Calculated properties

When the surface reaction (CH3)2NNH2(ads) → N(CH3)2(ads) + NH2(ads) on C2H5-covered Ru(0001) (4.9 C2H5 per nm²) (1.02 nm² cell) is calculated with harmonic transition-state theory on r2SCAN+rVV10//rev-vdW-DF2 (remark: the same calculation in rev-vdW-DF2 missed its lab check on clean surfaces' barriers; the layer has a lower arrangement that the search missed; the barrier may be too high, as the path starts above the reactants' lowest state; the search may have missed a lower arrangement of the layer; may be too fast, as any rise to the separated fragments isn't counted), the log10 kf(200 °C) in s⁻¹ is 3.8, the log10 kf(300 °C) in s⁻¹ is 5.2 and the log10 kf(400 °C) in s⁻¹ is 6.3.
When the reaction Ir(acac)2* + O* → Ir(acac)* + CH3C(O)2CHC(CH3)O* on Ir(100) (acac: acetylacetonate) is calculated with harmonic transition-state theory on rev-vdW-DF2 (remark: this method missed its lab check on barriers; the saddle is only one stage's, and another may be higher; the barrier may be too low, as DFT didn't follow the whole path; the barrier may be far too high, as the path may not begin at the reactant's lowest pose; DFT didn't follow the whole path; the saddle is mainly another motion than the bond's breaking), the log10 k_fwd (s⁻¹ per site, unit coverages) at 200 °C is -1.6, the log10 k_fwd (s⁻¹ per site, unit coverages) at 300 °C is 0.8, the log10 k_fwd (s⁻¹ per site, unit coverages) at 400 °C is 2.6 and the log10 of the site-normalized backward rate constant in s⁻¹ at unit coverages, 300 °C is 2.6.
When the reaction TaCp2N* → TaCp2* + N* on N-terminated ε-TaN(10-11) is calculated with harmonic transition-state theory on optB88-vdW//rev-vdW-DF2 (remark: the same calculation in rev-vdW-DF2 missed its lab check on barriers; an adsorbate's ring lies on the surface, and has nearly left its metal; the saddle has no imaginary mode on a rigid slab; the barrier may be far too high, as the path may not begin at the reactant's lowest pose), the log10 kf(200 °C) in s⁻¹ is -5.0, the log10 kf(300 °C) in s⁻¹ is -2.0 and the log10 kf(400 °C) in s⁻¹ is 0.1.
When the reaction CF3C(O)CHC(CF)O* → CF2C(O)CHC(CF)O* + F* on Al/Cu-terminated θ-CuAl2(101) is calculated with harmonic transition-state theory on r2SCAN+rVV10//rev-vdW-DF2 (remark: the same calculation in rev-vdW-DF2 missed its lab check on barriers), the log10 kf(200 °C) in s⁻¹ is 5.5, the log10 kf(300 °C) in s⁻¹ is 6.8, the log10 kf(400 °C) in s⁻¹ is 7.7 and the log10 of the site-normalized backward rate constant in s⁻¹ at unit coverages, 300 °C is -1.8.